First-principles data

r2SCAN run on Bi₃O₁₄Ru₄Sr (space group #5) finished: number of 2p electrons per oxygen atom in filled states = 4.9, E_F-referenced center of mass of the occupied O 2p partial DOS = -4.34 eV
r2SCAN+rVV10 run on Cl₆HgKY (space group #163) finished: number of 3p electrons per potassium atom in filled states = 6.0, band center ε_3p − E_VBM of occupied K states = -11.14 eV, number of 4d electrons per yttrium atom in filled states = 1.6, number of 5d electrons per mercury atom in filled states = 10, band center ε_5d − E_VBM of occupied Hg states = -4.86 eV, number of 3p electrons per chlorine atom in filled states = 5.5
r2SCAN+rVV10 run on La₅OSeSn₂ (space group #123) finished: number of 5p electrons per tin atom in filled states = 3.0, E_F-referenced center of mass of the occupied Sn 5p partial DOS = -1.63 eV, number of 2p electrons per oxygen atom in filled states = 4.6, E_F-referenced center of mass of the occupied O 2p partial DOS = -5.50 eV, number of 4p electrons per selenium atom in filled states = 4.5, E_F-referenced center of mass of the occupied Se 4p partial DOS = -4.04 eV
r2SCAN+rVV10 run on Br₅Na₂Tl₃ (space group #12) finished: number of 6s electrons per thallium atom in filled states = 1.9, band center ε_6s − E_VBM of occupied Tl states = -3.72 eV, number of 6p electrons per thallium atom in filled states = 0.9, number of 4p electrons per bromine atom in filled states = 5.5, band center ε_4p − E_VBM of occupied Br states = -1.86 eV
r2SCAN run on CoPtScSn (space group #216) finished: number of 5s electrons per tin atom in filled states = 1.4, E_F-referenced center of mass of the occupied Sn 5s partial DOS = -8.87 eV, number of 5p electrons per tin atom in filled states = 3.2, E_F-referenced center of mass of the occupied Sn 5p partial DOS = -4.16 eV
r2SCAN run on B₂IrLa₂N₂Ru (space group #115) finished: number of 5d electrons per iridium atom in filled states = 7.8, E_F-referenced center of mass of the occupied Ir 5d partial DOS = -3.16 eV, number of 2p electrons per boron atom in filled states = 2.0, E_F-referenced center of mass of the occupied B 2p partial DOS = -4.46 eV, number of 2p electrons per nitrogen atom in filled states = 3.9, E_F-referenced center of mass of the occupied N 2p partial DOS = -3.66 eV
r2SCAN run on BaF₄Pb (space group #123) finished: number of 2p electrons per fluorine atom in filled states = 5.7, band center ε_2p − E_VBM of occupied F states = -2.22 eV
r2SCAN run on Rh₂SbSn (space group #11) finished: number of 5s electrons per antimony atom in filled states = 1.6, E_F-referenced center of mass of the occupied Sb 5s partial DOS = -10.14 eV, number of 5p electrons per antimony atom in filled states = 3.1, E_F-referenced center of mass of the occupied Sb 5p partial DOS = -4.11 eV
r2SCAN run on IrNi₂Sc₅ (space group #140) finished: number of 3d electrons per scandium atom in filled states = 1.8, E_F-referenced center of mass of the occupied Sc 3d partial DOS = -1.93 eV, number of 3d electrons per nickel atom in filled states = 8.9, E_F-referenced center of mass of the occupied Ni 3d partial DOS = -2.23 eV, number of 5d electrons per iridium atom in filled states = 8.2, E_F-referenced center of mass of the occupied Ir 5d partial DOS = -3.03 eV
r2SCAN run on Ti3IrC (space group Imma) finished: number of 3d electrons per titanium atom in filled states = 2.8, E_F-referenced center of mass of the occupied Ti 3d partial DOS = -2.16 eV, number of 5d electrons per iridium atom in filled states = 7.9, E_F-referenced center of mass of the occupied Ir 5d partial DOS = -2.87 eV, number of 2p electrons per carbon atom in filled states = 3.5, E_F-referenced center of mass of the occupied C 2p partial DOS = -3.35 eV
r2SCAN run on Pd8Si2S (space group C2/m) finished: number of 4d electrons per palladium atom in filled states = 9.3, E_F-referenced center of mass of the occupied Pd 4d partial DOS = -3.16 eV, number of 3p electrons per silicon atom in filled states = 2.6, E_F-referenced center of mass of the occupied Si 3p partial DOS = -4.75 eV, number of 3p electrons per sulfur atom in filled states = 4.4, E_F-referenced center of mass of the occupied S 3p partial DOS = -5.45 eV
r2SCAN run on CN₂OTi₄ (space group #10) finished: number of 3d electrons per titanium atom in filled states = 2.5, E_F-referenced center of mass of the occupied Ti 3d partial DOS = -3.85 eV, number of 2p electrons per carbon atom in filled states = 3.4, E_F-referenced center of mass of the occupied C 2p partial DOS = -4.00 eV, number of 2p electrons per oxygen atom in filled states = 5.0, E_F-referenced center of mass of the occupied O 2p partial DOS = -6.88 eV
r2SCAN+rVV10 run on SrYAgSe3 (space group C2/m) finished: number of 4d electrons per silver atom in filled states = 9.8, band center ε_4d − E_VBM of occupied Ag states = -3.72 eV, number of 4d electrons per yttrium atom in filled states = 1.8, number of 4p electrons per selenium atom in filled states = 5.0, band center ε_4p − E_VBM of occupied Se states = -2.59 eV
r2SCAN+rVV10 run on Pb4SeCl6 (space group Cm) finished: number of 6s electrons per lead atom in filled states = 2.0, band center ε_6s − E_VBM of occupied Pb states = -6.68 eV, number of 6p electrons per lead atom in filled states = 1.3, number of 4p electrons per selenium atom in filled states = 4.6, band center ε_4p − E_VBM of occupied Se states = -0.90 eV, number of 3p electrons per chlorine atom in filled states = 5.5
r2SCAN run on C₃Si₂Ti₅ MAX phase finished: number of 3d electrons per titanium atom in filled states = 2.8, E_F-referenced center of mass of the occupied Ti 3d partial DOS = -2.84 eV, number of 3p electrons per silicon atom in filled states = 2.9, E_F-referenced center of mass of the occupied Si 3p partial DOS = -3.25 eV, number of 2p electrons per carbon atom in filled states = 3.3, E_F-referenced center of mass of the occupied C 2p partial DOS = -3.51 eV
r2SCAN run on Ni₈SbSc₃ (space group #160) finished: number of 5p electrons per antimony atom in filled states = 3.7, E_F-referenced center of mass of the occupied Sb 5p partial DOS = -4.64 eV